Calculated properties

Compound  Space group  Functional  Result
rhombohedral Rb₃Tl₃HgF₈  R3̄m  r²SCAN  mean Bader basin volume (Rb) 25.5 Å³; mean Bader basin volume (Tl) 29.9 Å³; mean Bader basin volume (Hg) 18.6 Å³; mean Bader basin volume (F) 16.3 Å³
LiTlInI3  P21/m  r2SCAN+rVV10  mean Bader basin volume (Li) 4.1 Å³; mean Bader basin volume (Tl) 32.8 Å³; mean Bader basin volume (In) 33.7 Å³; mean Bader basin volume (I) 50.5 Å³